Formula; Case; Functional; Remark; Result
InGaZnO4 in the amorphous state; "Ga atom (bonded to 4 O; 2.48 Å from the defect) at interstitial H (charge -1; as a hydroxyl; nearest metals Zn at 2.4 Å, Ga at 2.5 Å, Ga at 2.5 Å, In at 2.7 Å and Zn at 3.2 Å)"; HSE06 on r2SCAN geometries; "such values missed their lab check; a learned potential made the glass; metals trap two of the electrons, and in HSE06 such forms are almost never as stable as charge +1; includes a lasting rearrangement of the glass"; quadrupole interaction constant C_Q of the ⁷¹Ga nucleus 26.9 MHz
amorphous oxide with a metal composition of In:Ga:Zn = 1:3:2; "Ga atom (bonded to 5 O; to 4 O without the defect; 3.46 Å from the defect) at an O vacancy (charge +2; the missing O was bonded to 1 In and 2 Ga; nearest metals Ga at 2.2 Å, In at 2.6 Å, Ga at 3.0 Å, Zn at 3.4 Å and In at 3.5 Å)"; HSE06 on r2SCAN geometries; "such values missed their lab check; a learned potential made the glass; includes a lasting rearrangement of the glass"; quadrupole interaction constant C_Q of the ⁷¹Ga nucleus 12.8 MHz
Ga2O3 in the amorphous state; "Ga atom (bonded to 5 O; to 4 O without the defect; 3.53 Å from the defect) at interstitial H (charge -1; as H on metal; nearest metals Ga at 1.5 Å, Ga at 2.7 Å, Ga at 2.9 Å, Ga at 3.1 Å and Ga at 3.4 Å)"; DFT-r2SCAN; "such values missed their lab check; a learned potential made the glass; usually not the lowest form at this charge"; "quadrupole interaction constant C_Q of the ⁷¹Ga nucleus -13.7 MHz; quadrupole asymmetry parameter η 0.42"
amorphous In-Ga mixed oxide with a molar In-to-Ga ratio of 1:5; "Ga atom (with a share of the trapped electrons; neighbours O at 1.84, 1.87 and 1.93 Å; nearest metal Ga at 2.43 Å; 4.58 Å from the defect) at an O vacancy holding one H (charge -1; as H on metal; the missing O was bonded to 3 Ga; nearest metals Ga at 1.9 Å, Ga at 2.0 Å, Ga at 2.6 Å, Ga at 3.2 Å and Ga at 3.4 Å)"; HSE06 on r2SCAN geometries; "such values missed their lab check; a learned potential made the glass; metals trap two of the electrons, and in HSE06 such forms are almost never as stable as charge +1"; "quadrupole interaction constant C_Q of the ⁷¹Ga nucleus 21.6 MHz; quadrupole asymmetry parameter η 0.62"
amorphous oxide with a metal composition of In:Ga:Zn = 3:1:2; Ga atom (bonded to 4 O at 1.82 to 1.88 Å) (the higher in coupling of 2 such), defect-free quenched configuration #2; HSE06 on r2SCAN geometries; "such values missed their lab check; a learned potential made the glass"; quadrupole interaction constant C_Q of the ⁷¹Ga nucleus 13.4 MHz
amorphous oxide with a metal composition of In:Ga:Zn = 1:2:1; "Ga atom (bonded to 4 O; 3.41 Å from the defect) at an O vacancy holding one H (charge +1; as H on metal; the missing O was bonded to 1 In and 2 Ga; nearest metals Ga at 1.8 Å, In at 1.9 Å, Ga at 2.2 Å, Ga at 3.6 Å and Ga at 3.7 Å)"; LAK on r2SCAN geometries; "such values missed their lab check; a learned potential made the glass; includes a lasting rearrangement of the glass"; quadrupole interaction constant C_Q of the ⁷¹Ga nucleus 17.0 MHz